compound  space group  method  result
BaSrBiScO6  No. 216  DFT-HSE06  calculated Eg^dir 3.68 eV
RbTlS  No. 194  DFT-HSE06  calculated Eg^dir 2.51 eV
Na3GdI6  No. 12  DFT-PBE  calculated Eg^dir 1.56 eV
BaAg2SnS4  No. 23  DFT-r2SCAN  calculated Eg^dir 1.30 eV
LuAgSe2  No. 164  DFT-HSE06  calculated Eg^dir 2.54 eV
ordered Rb0.5Li1.5O  No. 12  DFT-HSE06  calculated Eg^dir 4.76 eV
Pb2ZnF6  No. 64  DFT-HSE06  calculated Eg^dir 6.13 eV; density ρ 7.84 g cm⁻³; E_hull (compound itself excluded from the hull) 27 meV per atom
Mg2BeP2  No. 156  LAK  calculated Eg^dir 3.17 eV